* amorphous In-Ga-Zn oxide (In:Ga:Zn = 1:3:6), O atom (bonded to 1 Ga and 3 Zn; 3.63 Å from the defect) at interstitial H (charge -1; as H on metal; nearest metals Zn at 1.6 Å, Zn at 1.7 Å, Zn at 2.9 Å, Zn at 3.1 Å and Zn at 3.2 Å): r2SCAN meta-GGA (remark: not checked against measurements; a learned potential made the glass; usually not the lowest form at this charge; includes a lasting rearrangement of the glass; without the cell's charged background, about 0.2 eV higher per unit of positive charge; with the core hole its sign may differ) initial-state O 1s binding-energy shift (relative to its element's mean in the defect-free film) 0.02 eV, initial-state O 1s binding-energy shift (relative to the same atom without the defect) 0.03 eV
* amorphous Ga-Zn oxide (Ga:Zn = 1:1), O atom (bonded to 2 Ga and 1 Zn; 3.93 Å from the defect) at interstitial H (charge +1; as a hydroxyl; nearest metals Ga at 2.4 Å, Zn at 2.5 Å, Ga at 2.6 Å, Zn at 3.1 Å and Zn at 3.1 Å): r2SCAN meta-GGA (remark: not checked against measurements; a learned potential made the glass; includes a lasting rearrangement of the glass; without the cell's charged background, about 0.2 eV higher per unit of positive charge; with the core hole its sign may differ) initial-state O 1s binding-energy shift (relative to its element's mean in the defect-free film) -0.27 eV, initial-state O 1s binding-energy shift (relative to the same atom without the defect) -0.02 eV
* indium gallium oxide (amorphous, 2 In per 1 Ga), O atom (bonded to 3 In and 1 Ga; 3.02 Å from the defect) at interstitial H (charge -1; as a hydroxyl; nearest metals In at 2.4 Å, In at 2.5 Å, In at 2.5 Å, In at 2.9 Å and Ga at 3.2 Å): r2SCAN meta-GGA (remark: not checked against measurements; a learned potential made the glass; it may ionize in a larger cell; metals trap two of the electrons, and in HSE06 such forms are almost never as stable as charge +1; includes a lasting rearrangement of the glass; without the cell's charged background, about 0.2 eV higher per unit of positive charge; with the core hole its sign may differ) initial-state O 1s binding-energy shift (relative to its element's mean in the defect-free film) 0.35 eV, initial-state O 1s binding-energy shift (relative to the same atom without the defect) -0.07 eV
* low-density a-InGaZnO4 model with ρ = 5.24 g·cm⁻³, O atom (bonded to 1 In, 1 Ga and 1 Zn; 3.94 Å from the defect) at interstitial H (charge +1; as a hydroxyl; nearest metals Zn at 2.5 Å, Zn at 2.6 Å, Ga at 3.3 Å, Zn at 3.4 Å and In at 3.4 Å): r2SCAN meta-GGA (remark: not checked against measurements; a learned potential made the glass; includes a lasting rearrangement of the glass; without the cell's charged background, about 0.2 eV higher per unit of positive charge; with the core hole its sign may differ) initial-state O 1s binding-energy shift (relative to its element's mean in the defect-free film) 0.18 eV, initial-state O 1s binding-energy shift (relative to the same atom without the defect) 0.05 eV
* amorphous 5:1:6 indium-gallium-zinc oxide, O atom (bonded to 2 In and 2 Zn; 3.93 Å from the defect) at an O vacancy with one H 2.6 Å away (charge -1; as H on metal; the missing O was bonded to 2 In and 2 Zn; the metals nearest to the vacant site are In at 1.6 Å, In at 1.9 Å, Zn at 2.6 Å, Zn at 2.7 Å and Zn at 2.9 Å): r2SCAN meta-GGA (remark: not checked against measurements; a learned potential made the glass; it may ionize in a larger cell; metals trap two of the electrons, and in HSE06 such forms are almost never as stable as charge +1; without the cell's charged background, about 0.2 eV higher per unit of positive charge; with the core hole its sign may differ) initial-state O 1s binding-energy shift (relative to its element's mean in the defect-free film) -0.20 eV, initial-state O 1s binding-energy shift (relative to the same atom without the defect) -0.08 eV
* amorphous In-Ga-Zn oxide (In:Ga:Zn = 1:2:1), O atom (bonded to 2 In, 1 Ga and 1 Zn; to 1 In, 1 Ga and 1 Zn without the defect; 2.58 Å from the defect) at an O vacancy with two H 2.2 and 4.7 Å away (charge +2; as one H on metal and a hydroxyl; the missing O was bonded to 2 In, 1 Ga and 1 Zn; the metals nearest to the vacant site are Zn at 2.0 Å, Ga at 2.1 Å, In at 2.5 Å, In at 2.9 Å and Ga at 3.2 Å): r2SCAN meta-GGA (remark: not checked against measurements; a learned potential made the glass; without the cell's charged background, about 0.2 eV higher per unit of positive charge; with the core hole its sign may differ) initial-state O 1s binding-energy shift (relative to its element's mean in the defect-free film) 0.24 eV, initial-state O 1s binding-energy shift (relative to the same atom without the defect) 0.73 eV
* indium gallium oxide (amorphous, 1 In per 2 Ga), O atom (bonded to 1 In and 2 Ga; 3.93 Å from the defect) at an O vacancy holding one H (charge -1; as H on metal; the missing O was bonded to 3 Ga; nearest metals Ga at 1.6 Å, Ga at 2.1 Å, Ga at 2.9 Å, In at 3.1 Å and In at 3.4 Å): r2SCAN meta-GGA (remark: not checked against measurements; a learned potential made the glass; metals trap two of the electrons, and in HSE06 such forms are almost never as stable as charge +1; includes a lasting rearrangement of the glass; without the cell's charged background, about 0.2 eV higher per unit of positive charge; with the core hole its sign may differ) initial-state O 1s binding-energy shift (relative to its element's mean in the defect-free film) -0.20 eV, initial-state O 1s binding-energy shift (relative to the same atom without the defect) -0.15 eV
* amorphous 3:1:1 indium-gallium-zinc oxide, O atom (bonded to 2 Ga; to 2 In and 1 Ga without the defect; 3.73 Å from the defect) at interstitial H (charge -1; as a hydroxyl; nearest metals Zn at 2.4 Å, Zn at 2.7 Å, In at 2.7 Å, In at 2.9 Å and In at 2.9 Å): r2SCAN meta-GGA (remark: not checked against measurements; a learned potential made the glass; metals trap two of the electrons, and in HSE06 such forms are almost never as stable as charge +1; includes a lasting rearrangement of the glass; without the cell's charged background, about 0.2 eV higher per unit of positive charge; with the core hole its sign may differ) initial-state O 1s binding-energy shift (relative to its element's mean in the defect-free film) -0.51 eV, initial-state O 1s binding-energy shift (relative to the same atom without the defect) -0.73 eV
* indium gallium oxide (amorphous, 1 In per 1 Ga), O atom (bonded to 1 In and 3 Ga; 3.21 Å from the defect) at an O vacancy holding one H (charge -1; as H on metal; the missing O was bonded to 3 In and 1 Ga; nearest metals Ga at 1.7 Å, In at 2.0 Å, In at 2.4 Å, In at 2.7 Å and In at 2.9 Å): r2SCAN meta-GGA (remark: not checked against measurements; a learned potential made the glass; the structure isn't a minimum in HSE06; it may ionize in a larger cell; metals trap two of the electrons, and in HSE06 such forms are almost never as stable as charge +1; without the cell's charged background, about 0.2 eV higher per unit of positive charge; with the core hole its sign may differ) initial-state O 1s binding-energy shift (relative to its element's mean in the defect-free film) 0.11 eV, initial-state O 1s binding-energy shift (relative to the same atom without the defect) -0.11 eV
* gallium zinc oxide (amorphous, 2 Ga per 1 Zn), O atom (bonded to 3 Ga and 1 Zn; to 2 Ga and 1 Zn without the defect; 2.44 Å from the defect) at interstitial H (charge -1; as H on metal; nearest metals Ga at 1.6 Å, Ga at 2.0 Å, Ga at 2.5 Å, Ga at 3.1 Å and Zn at 3.4 Å): r2SCAN meta-GGA (remark: not checked against measurements; a learned potential made the glass; usually not the lowest form at this charge; without the cell's charged background, about 0.2 eV higher per unit of positive charge; with the core hole its sign may differ) initial-state O 1s binding-energy shift (relative to its element's mean in the defect-free film) 0.05 eV, initial-state O 1s binding-energy shift (relative to the same atom without the defect) -0.40 eV
* indium gallium oxide (amorphous, 3 In per 1 Ga), O atom (bonded to 3 In and 1 Ga; 3.46 Å from the defect) at interstitial H (charge -1; as a hydroxyl; nearest metals In at 2.5 Å, In at 2.6 Å, In at 2.8 Å, In at 3.0 Å and In at 3.3 Å): r2SCAN meta-GGA (remark: not checked against measurements; a learned potential made the glass; it may ionize in a larger cell; metals trap two of the electrons, and in HSE06 such forms are almost never as stable as charge +1; without the cell's charged background, about 0.2 eV higher per unit of positive charge; with the core hole its sign may differ) initial-state O 1s binding-energy shift (relative to its element's mean in the defect-free film) 1.19 eV, initial-state O 1s binding-energy shift (relative to the same atom without the defect) 0.23 eV
* amorphous 3:2:1 indium-gallium-zinc oxide, O atom (bonded to 1 In, 1 Ga and 1 Zn; 3.24 Å from the defect) at an O vacancy (charge 0; the missing O was bonded to 1 In, 1 Ga and 2 Zn; nearest metals In at 1.7 Å, Zn at 1.9 Å, Zn at 2.2 Å, Ga at 2.6 Å and In at 3.6 Å): r2SCAN meta-GGA (remark: not checked against measurements; a learned potential made the glass; includes a lasting rearrangement of the glass; with the core hole its sign may differ) initial-state O 1s binding-energy shift (relative to its element's mean in the defect-free film) -0.18 eV, initial-state O 1s binding-energy shift (relative to the same atom without the defect) 0.02 eV
* amorphous In-Ga-Zn oxide (In:Ga:Zn = 1:3:2), O atom (bonded to 1 In, 1 Ga and 1 Zn; 3.18 Å from the defect) at an O vacancy (charge 0; the missing O was bonded to 1 In, 2 Ga and 1 Zn; nearest metals In at 1.6 Å, Ga at 2.0 Å, Zn at 2.1 Å, Ga at 2.2 Å and Zn at 3.6 Å): r2SCAN meta-GGA (remark: not checked against measurements; a learned potential made the glass; with the core hole its sign may differ) initial-state O 1s binding-energy shift (relative to its element's mean in the defect-free film) -0.34 eV, initial-state O 1s binding-energy shift (relative to the same atom without the defect) -0.28 eV
* amorphous In-Ga-Zn oxide (In:Ga:Zn = 2:1:3), O atom (bonded to 3 In and 1 Ga; to 2 In, 1 Ga and 1 Zn without the defect; 2.17 Å from the defect) at an O vacancy holding one H (charge -1; as H on metal; the missing O was bonded to 2 In and 1 Ga; nearest metals Ga at 2.0 Å, In at 2.4 Å, In at 2.4 Å, Zn at 3.1 Å and Ga at 3.1 Å): r2SCAN meta-GGA (remark: not checked against measurements; a learned potential made the glass; it may ionize in a larger cell; metals trap two of the electrons, and in HSE06 such forms are almost never as stable as charge +1; includes a lasting rearrangement of the glass; without the cell's charged background, about 0.2 eV higher per unit of positive charge; with the core hole its sign may differ) initial-state O 1s binding-energy shift (relative to its element's mean in the defect-free film) 0.38 eV, initial-state O 1s binding-energy shift (relative to the same atom without the defect) -0.14 eV
* indium zinc oxide (amorphous, 5 In per 1 Zn), O atom (bonded to 2 In and 1 Zn; 3.86 Å from the defect) at interstitial H (charge -1; as a hydroxyl; nearest metals In at 2.4 Å, In at 2.7 Å, In at 2.8 Å, In at 2.8 Å and Zn at 3.2 Å): r2SCAN meta-GGA (remark: not checked against measurements; a learned potential made the glass; it may ionize in a larger cell; metals trap two of the electrons, and in HSE06 such forms are almost never as stable as charge +1; includes a lasting rearrangement of the glass; without the cell's charged background, about 0.2 eV higher per unit of positive charge; with the core hole its sign may differ) initial-state O 1s binding-energy shift (relative to its element's mean in the defect-free film) 0.14 eV, initial-state O 1s binding-energy shift (relative to the same atom without the defect) 0.26 eV
* amorphous form of Ga2O3, O atom (bonded to 3 Ga; to 4 Ga without the defect; 2.82 Å from the defect) at interstitial H (charge +1; as a hydroxyl; nearest metals Ga at 2.3 Å, Ga at 2.4 Å, Ga at 2.7 Å, Ga at 2.7 Å and Ga at 3.0 Å): r2SCAN meta-GGA (remark: not checked against measurements; a learned potential made the glass; without the cell's charged background, about 0.2 eV higher per unit of positive charge; with the core hole its sign may differ) initial-state O 1s binding-energy shift (relative to its element's mean in the defect-free film) 0.20 eV, initial-state O 1s binding-energy shift (relative to the same atom without the defect) 0.32 eV